{"compound": "Nb3P4", "space_group": "Immm", "method": "r2SCAN", "crystal density [g/cc]": 6.163, "nearest-neighbor distance averaged over all atoms [Å]": 2.326, "a-axis lattice constant [Å]": 3.325, "length of lattice vector b [Å]": 4.528, "lattice parameter c [Å]": 14.41, "d_avg (P site to first-shell neighbours) [Å]": 2.337}